Simulation summary

According to DFT-r2SCAN, the Cs4CdSbAs (10-11) surface (R3m) has a surface formation energy of 0.15 J/m^2.
At the DFT-r2SCAN level, HfZr2C (R-3m) shows a ρ of 8.45 g/cm3, an energy relative to competing phases of 30 meV/atom, an E_coh of 6.88 eV atom⁻¹ and a DOS at E_F of 0.51 per eV per atom.